compound  space group  system  theory  defect formation energy [eV]
PtZrSe4  #12  neutral lithium in an interstitial position, 36-atom cell, μ_i = μ_i(pure element)  r2SCAN+D3(BJ)  -1.53